Calculated properties

ludwigite-type Ni2GaO2(BO3); HSE06 hybrid DFT; largest atom-resolved magnetic moment 1.71 Bohr magnetons; Js 0.00 T; magnetic energy difference ΔE = E_other − EFM (lowest-energy other order) -4 meV per magnetic atom
Ca2AlTaO6 [R3, #146]; r2SCAN meta-GGA; V/N 12.1 Å^3/atom